Computed values

| compound | space group | functional | result |
|---|---|---|---|
| FeRuVO6 | #102 | PBE+U | net magnetization 0.35 μB per atom |
| ScAl2BN4 | P3m1 | DFT (PBEsol) | mean atomic volume 10.3 Å³ per atom |